Computed values

At the PET-OMat-S (machine-learned potential) level, CsKPtTe2 in Imm2 shows a bulk modulus of 21 GPa.

According to SevenNet-l3i5 (machine-learned potential), the (001) surface of ScMn4P2 in P42/mnm (9.1 Å film) has a surface energy of 2.13 J/m².

According to r2SCAN meta-GGA, a (001) film of La₅Mg₆Sr (parent-cubic {110} orientation, with a thickness of about 8 Å) has a work function of 3.38 eV.

According to SCAN+rVV10, Pb_In (6-fold site) in a sheet of In₃Se₄ (1/12 substitution) has a density of states within about 0.4 eV of the Fermi level of 0.182 states/eV per atom.

At the HSE06 hybrid DFT level, S_P (site 3 of 8) in Ga₇InP₈ in R3m (1/24 substitution) shows a substitution energy of 0.93 eV.

At the r²SCAN+D3(BJ) level, In_Cd (next to 3 S and 1 Se) in Cd₆S₄SeTe in R3 (1/12 substitution) shows a substitution energy of 0.96 eV.

At the r2SCAN meta-GGA level, In_Cu in Cu₂La₂O₅ in Pbam (1/8 substitution) shows a density of states within about 0.4 eV of the Fermi level of 0.209 states/eV per atom.

At the rMS-RPBEl level, Al_Mn⁰ (6-fold site) in Al₂Mn₃B₂ in Cmmm (35-atom supercell, elemental reference states) (remark: doubtful: it includes the strain energy of another functional's geometry) shows a formation energy of 2.34 eV.